Simulation summary

optB88-vdW//r²SCAN+rVV10 gives the reaction C2H5S* → C2H5* + S* at a full inhibitor layer of diethyl disulfide (bound by Et2S2 → 2 C2H5S*; 2.6 per nm²) on clean molybdenum (110) surface (1.54 nm² supercell) (remark: r2SCAN+rVV10 missed its lab check on layers' densities and losses; the products may lie far above their lowest places) a reaction energy ΔE, products in the adsorbed state of -0.57 eV.
r²SCAN+rVV10 predicts that the reaction Ru(EtCp)2 → Ru(EtCp)* + EtCp* (Ru(EtCp)2 = bis(ethylcyclopentadienyl)ruthenium) on clean (100) surface of TiC (1.21 nm² supercell) (remark: not checked against measurements) has a ΔE, separated reactants → adsorbed products, annealed surface of -0.59 eV.
RPBE//r²SCAN+rVV10 predicts that the reaction Ru(acac)3 → C15H20O6Ru* + H* (by C-H scission; Ru(acac)3 = tris(acetylacetonato)ruthenium) on clean ruthenium (0001) surface (1.57 nm² supercell) (remark: not checked against measurements) has a ΔE, separated reactants → adsorbed products, annealed surface of 0.77 eV.
HSE06-D3(BJ)//r²SCAN+rVV10 predicts that the reaction Ge-H* + AsH3 → Ge-AsH2* + H2 on H/Ge(100)-(2×1) at one H per dimer atom (1.28 nm² supercell) (remark: not checked against measurements) has a reaction energy to the adsorbed products, relative to the separated reactants of -0.68 eV, an overall energy change of reaction from isolated reactants to isolated products of -0.61 eV and a by-product desorption energy of 0.07 eV.
HSE06-D3(BJ)//r²SCAN+rVV10 predicts that the reaction ZnEt2 → ZnEt* + Et* (ZnEt2 = diethylzinc) on amorphous Al2O3 surface bearing 7.2 OH groups per nm² (1.11 nm² supercell) (remark: not checked against measurements; one patch of a glass that a learned potential made; other bonds change too; the slab has a lower form) has a reaction energy to the adsorbed products, relative to the separated reactants of -0.32 eV.
ωB97M-V//r²SCAN+rVV10 predicts that the reaction Mo(cht)(CO)2* + H2 → Mo(cht)(CO)(H2)* + CO (with further changes of bonds) on amorphous HfO2 with 6.7 OH per nm², carrying the product of Mo(cht)(CO)3 → Mo(cht)(CO)2* + CO (1.19 nm² cell) (remark: not checked against measurements; one patch of a glass that a learned potential made; the precursor's own reaction is doubtful; the reference surface relaxed to a lower form; the surface rearranged as it relaxed) has a reaction energy to the adsorbed products, relative to the separated reactants of 0.93 eV.
rev-vdW-DF2//r²SCAN+rVV10 predicts that the reaction N-H* + Hf(NMe2)4 → N-Hf(NMe2)3* + HNMe2 (Hf(NMe2)4 = tetrakis(dimethylamido)hafnium) at a full inhibitor layer of butanethiol (bound by BuSH + NH2* → C4H9S* + NH3; 3.4 per nm²), less one molecule per cell, on Si(100)-(2×1), with one NH2 and one H on each dimer, and every NH2 on the same side of the row (1.18 nm² cell) (remark: not checked against measurements) has a reaction energy to the adsorbed products, relative to the separated reactants of -0.16 eV.
HSE06-D3(BJ)//r²SCAN+rVV10 gives the reaction Si-H* + Hf(NEtMe)4 → Si-Hf(NEtMe)3* + HNEtMe (Hf(NEtMe)4 = tetrakis(ethylmethylamido)hafnium) on H-passivated 4H-SiC(0001) with one H atom per top-layer Si (1.56 nm² supercell) (remark: not checked against measurements; on the hexagonally stacked one of this polytype's two terraces) a reaction energy to the adsorbed products, relative to the separated reactants of -0.25 eV, an overall energy change of reaction from isolated reactants to isolated products of 0.26 eV, an overall reaction energy, separated reactants to separated products (annealed surface) of -0.11 eV and a by-product desorption energy of 0.50 eV.